## amorphous ternary oxide containing indium and zinc in a mole ratio of 5 to 1, In atom (bonded to 6 O; 3.01 Å from the defect) at interstitial H (charge -1; as H on metal; nearest metals In at 1.9 Å, In at 1.9 Å, In at 2.3 Å, In at 3.0 Å and Zn at 3.6 Å)
LAK on r2SCAN geometries results
remark: such values missed their lab check, which had only other elements; a learned potential made the glass; usually not the lowest form at this charge
¹¹⁵In quadrupole coupling C_Q (eQV_zz/h): -153 MHz

## amorphous In-Zn oxide (In:Zn = 1:1), In atom (bonded to 6 O; 3.23 Å from the defect) at interstitial H (charge -1; as H on metal; nearest metals In at 1.9 Å, In at 2.0 Å, In at 2.6 Å, In at 3.2 Å and In at 3.5 Å)
HSE06 on r2SCAN geometries results
remark: such values missed their lab check, which had only other elements; a learned potential made the glass; usually not the lowest form at this charge
¹¹⁵In quadrupole coupling C_Q (eQV_zz/h): 239 MHz

## amorphous ternary oxide containing indium and zinc in a mole ratio of 2 to 1, In atom (bonded to 5 O at 2.09 to 2.18 Å), melt-quench model no. 3, without defects
DFT-r2SCAN results
remark: such values missed their lab check, which had only other elements; a learned potential made the glass
¹¹⁵In quadrupole coupling C_Q (eQV_zz/h): -145 MHz
EFG asymmetry parameter η: 0.35

## amorphous In-Ga oxide (In:Ga = 3:1), In atom (with a share of the trapped electrons; neighbours O at 2.13, 2.18, 2.21 and 2.23 Å; nearest metal In at 2.81 Å; 3.61 Å from the defect) at an O vacancy holding one H (charge -1; as H on metal; the missing O was bonded to 4 In; nearest metals In at 2.0 Å, In at 2.3 Å, In at 2.3 Å, In at 2.3 Å and In at 3.6 Å)
LAK on r2SCAN geometries results
remark: such values missed their lab check, which had only other elements; a learned potential made the glass; it may ionize in a larger cell; metals trap two of the electrons, and in HSE06 such forms are almost never as stable as charge +1; the sign means little, as η is near 1
¹¹⁵In quadrupole coupling C_Q (eQV_zz/h): 115 MHz
EFG asymmetry parameter η: 0.91

## amorphous ternary oxide containing indium and gallium in a mole ratio of 2 to 1, In atom (bonded to 5 O at 2.09 to 2.21 Å), melt-quench model no. 7, without defects
DFT-r2SCAN results
remark: such values missed their lab check, which had only other elements; a learned potential made the glass; the sign means little, as η is near 1
¹¹⁵In quadrupole coupling C_Q (eQV_zz/h): -205 MHz
EFG asymmetry parameter η: 0.98

## amorphous In-Ga-Zn oxide (In:Ga:Zn = 3:1:1), In atom (bonded to 4 O and 1 H; to 6 O without the defect; 1.86 Å from the defect) at interstitial H (charge -1; as H on metal; nearest metals Zn at 1.6 Å, In at 1.9 Å, In at 3.0 Å, In at 3.4 Å and In at 3.5 Å)
LAK on r2SCAN geometries results
remark: such values missed their lab check, which had only other elements; a learned potential made the glass; usually not the lowest form at this charge
¹¹⁵In quadrupole coupling C_Q (eQV_zz/h): 271 MHz

## amorphous In2O3, In atom (bonded to 6 O; 3.08 Å from the defect) at two interstitial H from a split H2 (charge 0; as one H on metal and a hydroxyl; the metals nearest to either H are In at 1.9 Å, In at 2.1 Å, In at 2.6 Å, In at 2.6 Å and In at 3.1 Å)
DFT-r2SCAN results
remark: such values missed their lab check, which had only other elements; a learned potential made the glass; includes a lasting rearrangement of the glass
¹¹⁵In quadrupole coupling C_Q (eQV_zz/h): -220 MHz
EFG asymmetry parameter η: 0.49

## amorphous ternary oxide containing indium and gallium in a mole ratio of 1 to 2, In atom (bonded to 6 O; 3.32 Å from the defect) at an O vacancy (charge +2; the missing O was bonded to 1 In and 2 Ga; nearest metals Ga at 1.8 Å, In at 2.1 Å, Ga at 2.6 Å, Ga at 3.2 Å and In at 3.3 Å)
HSE06 on r2SCAN geometries results
remark: such values missed their lab check, which had only other elements; a learned potential made the glass; includes a lasting rearrangement of the glass
¹¹⁵In quadrupole coupling C_Q (eQV_zz/h): 214 MHz

## amorphous ternary oxide containing indium and zinc in a mole ratio of 1 to 2, In atom (bonded to 5 O at 2.06 to 2.33 Å), melt-quench model no. 5, without defects
DFT-r2SCAN results
remark: such values missed their lab check, which had only other elements; a learned potential made the glass
¹¹⁵In quadrupole coupling C_Q (eQV_zz/h): -276 MHz
EFG asymmetry parameter η: 0.59

## amorphous In-Ga-Zn oxide (In:Ga:Zn = 3:2:1), In atom (bonded to 6 O; 2.74 Å from the defect) at interstitial H (charge -1; as a hydroxyl; nearest metals In at 2.6 Å, In at 2.6 Å, Ga at 2.7 Å, In at 2.7 Å and Ga at 3.0 Å)
LAK on r2SCAN geometries results
remark: such values missed their lab check, which had only other elements; a learned potential made the glass; it may ionize in a larger cell; metals trap two of the electrons, and in HSE06 such forms are almost never as stable as charge +1
¹¹⁵In quadrupole coupling C_Q (eQV_zz/h): -126 MHz

## amorphous ternary oxide containing indium and gallium in a mole ratio of 1 to 1, In atom (bonded to 6 O; 3.52 Å from the defect) at an O vacancy holding two H (charge +2; as one H on metal and a hydroxyl; the missing O was bonded to 3 In and 1 Ga; nearest metals In at 2.0 Å, In at 2.2 Å, Ga at 2.4 Å, In at 2.8 Å and In at 3.8 Å)
LAK on r2SCAN geometries results
remark: such values missed their lab check, which had only other elements; a learned potential made the glass
¹¹⁵In quadrupole coupling C_Q (eQV_zz/h): -97 MHz